When silver in Fm-3m ((001)-plane biaxial strain: +0.75%) is calculated with r2SCAN, the average band velocity magnitude at E_F is 14.67 10⁵ m/s, the unscreened plasma energy averaged over polarisation directions is 9.329 eV, the basal-plane Drude plasma energy ħω_p is 9.330 eV, the ω_p ∥ c is 9.327 eV, the ⟨ρλ⟩ (orientational average) is 8.486 10⁻¹⁶ Ω m² and the (ρλ)_ab is 8.475 10⁻¹⁶ Ω m². In experiments on unstrained Ag (Fm-3m), the plasma energy is 9.1 eV (Drude, interband term separate), the plasma energy is 9.17 eV (Drude fit to measured dielectric function) and the plasma energy is 9.2 eV (Drude fit with constant interband permittivity).
We ran r2SCAN on NiAs-type nickel(II) telluride (remark: doubtful) and found that its average band velocity magnitude at E_F is 4.772 10⁵ m/s.